DFT results

According to MACE-MPA-0 (machine-learned potential), Pb$_2$ZrTiO$_6$ (space group R3m) has a volume of 14.1 Å³ per atom. According to DFT (PBEsol), TaWTe$_4$ (space group P$\bar{6}$m2) (sheared by +2.25% between the [1$\bar{1}$00] and [0001] axes) has a density of states within about 0.2 eV of the Fermi level of 0.541 states/eV per atom. At the SCAN level, Y$_3$AlN$_4$ (space group Cmmm) (Immm chemical order, 42% hetero-pairs) shows a computed band gap of 0.82 eV. According to r2SCAN meta-GGA, a freestanding sheet of MoS$_2$ (biaxially strained in plane by +0.8%) has an electron affinity of 4.58 eV. At the DFT-LDA level, a freestanding sheet of Sb$_2$O$_2$ClBr (+4.8% in-plane uniaxial strain perpendicular to the shortest lattice vector) shows an electron affinity of 5.34 eV. At the MACE-MPA-0 (machine-learned potential) level, In$_2$GaAs$_2$Sb (space group P$\bar{3}$m1) (-1.6% (0001) biaxial strain) (remark: without LO-TO splitting) shows a highest zone-center phonon of 130 cm⁻¹. At the DFT (PBEsol) level, bcc Mo shows a density of states within about 0.2 eV of the Fermi level of 0.622 states/eV per atom, a mean Fermi velocity of 7.924 10⁵ m/s, a shear modulus (Hill average) of 125.5 GPa, a Young's modulus (Hill average) of 327.6 GPa, an elastic constant C11 of 494.8 GPa and an elastic constant C12 of 173.4 GPa. As measured, it has a shear modulus of 125 GPa (polycrystal, 293 K), a Young's modulus of 324 GPa (wire), a C11 of 465 GPa (bcc, single crystal) and a C12 of 176 GPa (single crystal, 293 K, ultrasonic). At the DFT (PBEsol) level, Li$_2$PbTiSe$_4$ (space group Pmm2) shows a lattice constant a of 3.794 Å, a lattice constant b of 5.277 Å, a lattice constant c of 8.724 Å, a density of 5.560 g/cm³ and a mean distance to the nearest neighbour of 2.630 Å.